{"compound": "PuS2", "space_group": "P4/nmm", "method": "DFT (r2SCAN)", "permittivity at 633 nm (ε1)": -1.5, "permittivity at 633 nm (ε2)": 5.9}